| formula | space group | case | theory | remark | result |
|---|---|---|---|---|---|
| monoclinic HfO2 | P21/c | F on O's site next to Nb on Hf's site | r2SCAN | - | metastable transition level ε(0/-) measured from the VBM 4.72 eV; metastable transition level ε(-/2-) measured from the VBM 4.82 eV |
| La0.208Y1.792O3 | Ia-3, cubic | randomly mixed alloy | r2SCAN | - | heat of formation -3.84 eV atom⁻¹ |
| rhombohedral ordered In0.5Al0.5As | R3m, rhombohedral | Fe on the In site (Fe_In) | r²SCAN+rVV10 with HSE06 band edges | - | unpaired-electron count n_unp at a net charge of 0 5; unpaired-electron count n_unp at a net charge of -1 4 |
| triclinic ordered Hf0.5Ti0.5O2 | P-1, triclinic | N on the O site (N_O), Wyckoff site 2i, x = 0.22, y = 0.08, z = 0.88 | HSE06 | further charges may be stable | E_ZPL (electron capture, initial charge 0) 2.78 eV; structural relaxation energy after a defect of charge 0 captures an electron 1.27 eV; average phonon energy for electron capture in charge state 0 61 meV; lower limit of the Huang-Rhys parameter for electron capture at q = 0 20.8; classical barrier height Eb for radiationless electron capture at defect charge 0 0.45 eV; peak emission energy Eem for electron capture at charge 0 (if radiative) 1.51 eV |
| Cs3(HSeO4)(SeO4) | P21/m | (101) surface, ending in 2 O (out of SeO2) over Cs, Se (out of SeO2) and O | r2SCAN | - | surface formation energy 0.19 J m-2 |
| GaP (gallium phosphide) | - | S-S pair (S_P–S_P) | HSE06 | the host may rearrange around S_P–S_P(0) | Eb (> 0 is attractive) for EF at the CBM 0.86 eV; Eb (> 0 is attractive) for neutral defects 0.86 eV |
| triclinic Gd4Zr3O12 | P-1, triclinic | - | r2SCAN | - | heat of formation -3.77 eV atom⁻¹ |
| orthorhombic YCoO3 (yttrium cobaltite) | Pnma, orthorhombic | Cl on the O site (Cl_O), on the 8d position, fractional coordinates 0.2, 0.55, 0.69 | r²SCAN with HSE06 band edges | - | unpaired-electron count n_unp at a net charge of +1 0.00; unpaired-electron count n_unp at a net charge of 0 1 |